Task: estimate the r2SCAN+rVV10 result for isolated V atom on substrate-free 1H-MoS2 single layer with a through-thickness S divacancy, one S atom missing from each face at the same lateral site (where it lands).
Answer: Bader effective charge of V, positive for electron loss 0.93 e, Hirshfeld moment on V 1.61 Bohr magnetons, total spin moment of the cell 1 Bohr magnetons, shortest V-Mo distance 2.51 angstrom and shortest V-S distance 2.75 angstrom

Task: estimate the r2SCAN+rVV10 result for single V atom on S-deficient freestanding monolayer 1T-HfS2, with a closest pair of S atoms removed from the top and bottom surfaces (where it lands).
Answer: Bader effective charge of V, positive for electron loss 0.22 e, shortest V-S distance 2.38 angstrom and shortest V-Hf distance 2.77 angstrom